Computed values

## antifluorite dipotassium hexachloroplatinate (Fm-3m)
r²SCAN+rVV10 and r²SCAN results
strongest infrared line: 337 cm-1
strongest infrared line's intensity: 333 km/mol
total infrared intensity: 601 km/mol
highest polar longitudinal frequency: 349 cm-1

## GeIrS (P21/c), for T = 600 K
r²SCAN results
cubic forces at classical thermal displacements percent of harmonic: 18
four phonon percent of heat carrying phonons scattering: 5
tunnelling percent of conductivity: 1